| Compound | Symmetry | System | Functional | Remark | Result |
|---|---|---|---|---|---|
| TaLuN$_{2}$O | No. 46 | - | r2SCAN | - | electron effective mass m* 0.46 mₑ |
| Sc2Co3Ga | R-3m | at 10 GPa | PBEsol | - | frequency of the lowest Γ-point optical mode (negative values denote imaginary frequencies) 121.1 cm⁻¹ |
| PtLaSb | No. 216 | - | r2SCAN | - | mean atomic volume 26.6 Å³/atom |
| half-Heusler GaPtTa | - | +2% axial strain in the [110] direction | r2SCAN | - | mean atomic volume 18.3 Å³/atom |
| CoRuZrP$_{2}$ | No. 119 | - | AM05 | doubtful: it includes the strain energy of another functional's geometry | ΔE$_{f}$ -0.96 eV/atom |
| TaIrAl | P-62m | - | SevenNet-0 (machine-learned potential) | - | ΔE$_{f}$ -0.72 eV/atom |
| AlB2-type niobium diboride | No. 191 | - | vdW-DF3-opt2 | - | mean atomic volume 9.2 Å³/atom |
| Nb3W5 | P4/mmm | - | PBEsol | - | room-temperature resistivity 5.2 micro-ohm cm |
| Pd2AuInSn | P3m1 | - | r2SCAN | - | c-axis resistivity scaling figure of merit (ρ$_{0λ}$) 14.21 10⁻¹⁶ Ω m² |
| Cs2HfCl4Br2 | C2/m | +3% biaxial strain in the (100) plane | PBEsol | without LO-TO splitting | highest Γ-point phonon frequency 302 cm⁻¹ |
| Pd$_{2}$Zr | No. 139 | - | PBEsol | without LO-TO splitting | highest Γ-point phonon frequency 182 cm⁻¹ |
| CuNb2S5O | P1 | +4.5% uniaxial strain along [010], other dimensions held | r2SCAN | doubtful: two programs disagree under PBEsol | min. O–1NN distance 1.851 Å |
| Nb2Mo2CN3 | P2/m | - | HSE06 | doubtful: it includes the strain energy of another functional's geometry | ΔE$_{f}$ -0.70 eV/atom |
| luzonite Cu$_{3}$AsS$_{4}$ | - | +3% axial strain in the [100] direction | HSE03 | - | strain energy per atom 2.982 meV/atom; uniaxial stress σ (positive in tension) 1.757 GPa |
| In2Ga2Sb3As | C2 | - | r2SCAN | - | As–neighbour distance averaged over the 4 closest atoms 2.580 Å; Sb–neighbour distance averaged over the 4 closest atoms 2.740 Å |
| CaWO4 | I41/a | - | HSE06 | - | computed minimum vertical band gap 5.709 eV |